{"compound": "Nd2IrAg", "space_group": "P21/m", "method": "r2SCAN, for the best-conducting or the mean polarisation", "remark": "above a zero of ε1 at 1.61 eV that is too damped to count", "energy of the lowest-lying plasmon mode for the most conducting or the mean polarization [eV]": 11.92}
{"compound": "C3 Ga1 Ti4", "space_group": "P63/mmc", "method": "r2SCAN, for the best-conducting or the mean polarisation", "remark": "above a zero of ε1 at 0.88 eV that is too damped to count", "energy of the lowest-lying plasmon mode for the most conducting or the mean polarization [eV]": 12.31}